Computed values

[r²SCAN] MoVLiO6 (R3, #146): electronic part of the relative permittivity at the r²SCAN level = 5.53
[r²SCAN] zinc-blende magnesium selenide, temperature: 300, grain: 20: r2SCAN Boltzmann-transport lattice thermal conductivity κl along the best-conducting direction at 300 K = 26.87 W/(m·K), isotopically pure average lattice thermal conductivity at 300 K (r2SCAN, BTE) = 29.83 W/(m·K), four-phonon contribution to the total scattering rate of heat-carrying phonons at 300 K (BTE, r2SCAN) = 15.8 %, phonon mean free path at 50% cumulative lattice thermal conductivity at 300 K (BTE, r2SCAN) = 89.9 nm, κph,a (300 K, r2SCAN BTE) = 26.87 W/(m·K), lattice thermal cond. κ_latt ∥ b (T = 300 K, r2SCAN, Boltzmann eq.) = 26.87 W/(m·K)
[r²SCAN] AlMo3Ge5 (C2, #5): shear modulus = 129 GPa, Young's modulus = 311 GPa
[r²SCAN+rVV10] LaCuTeSe (P21/c): shear modulus = 32 GPa, Young's modulus = 82 GPa
[r²SCAN] Be3CoV3B2 (P-62m, #189), (11-22) slab, non-spin-polarized: E_surf = 3.33 J m-2
[r²SCAN+U] Fe3OF5 (Cmmm, #65), temperature: 300, grain: 50: four-phonon contribution to the total scattering rate of heat-carrying phonons at 300 K (BTE, r2SCAN+U) = 10.1 %, phonon mean free path at 50% cumulative lattice thermal conductivity at 300 K (BTE, r2SCAN+U) = 17.2 nm, r2SCAN+U lattice thermal conductivity at 300 K for a grain size of 50 nm, normalized to the bulk value = 71 %
[r²SCAN] Sn2Zn3Rb2Sb6 (I-43m, #217): formation energy per atom = -0.26 eV per atom
[r²SCAN+rVV10] Ag2CaTe2 (P-3m1, #164): ρ = 6.28 g cm⁻³, energy relative to competing phases = 23 meV atom⁻¹, atomization energy per atom = 3.51 eV per atom
[r²SCAN] ZrLiSe2 (I4_1/amd, #141): net magnetic moment μ = 0.00 μB per atom
[r²SCAN, from the Fermi surface] SnZn3 (Fm-3m, #225): mean plasma energy ħω_p = 11.27 eV
[r²SCAN] YGeTe4 (P4/nmm): majority-minus-minority spin polarisation of the current = 0.00 %, smallest principal plasma frequency = 0.38 eV, free-carrier plasma frequency along the direction where it is highest = 5.84 eV, ρλ product = 29.5 10⁻¹⁶ Ω m², best-axis resistivity scaling figure of merit ρ0 × λ = 19.8 10⁻¹⁶ Ω m², r.m.s. velocity on the Fermi surface = 12.14 10⁵ m/s
[r²SCAN] InAuSiTe4 (C2, #5): formation energy per atom = -0.19 eV per atom